Computed values

Within r²SCAN on r²SCAN+rVV10 geometries, reacted SF4 (split into F3S (on Ru) and F (on Ru)) on Ru(0001)-(2×2) with 0.25 ML of O in hcp sites (adsorption density 0.99 nm⁻²) (remark: other products may be lower) is found to have a work function after adsorption of 5.34 eV.